Ge(111), with one H on each top Ge atom, ordered monolayer of the alkyne C14H26 (Ge-H* + R-C≡CH → Ge-CH=CHR*, R = dodecyl) / rev-vdW-DF2 (remark: not checked against measurements; a small difference, which magnifies errors) / reaction energy per added molecule (on going from 3.61 to 4.81 per nm², negative if favourable): -3.1 eV
bare Ti(0001) substrate, ordered monolayer of the carboxylic acid C7H6O2 (R-COOH → RCOO* + ½ H2, R = phenyl) / rev-vdW-DF2 (remark: not checked against measurements; r2SCAN+rVV10's magnetism here may be an artefact; a small difference, which magnifies errors; at one density or more, a carboxylate has bent over, and binds through its carbon too; at one density or more, without spin, though the layer may be magnetic) / reaction energy per added molecule (on going from 3.37 to 3.85 per nm², negative if favourable): -4.5 eV / reaction energy per added molecule (on going from 3.85 to 4.49 per nm², negative if favourable): -5.6 eV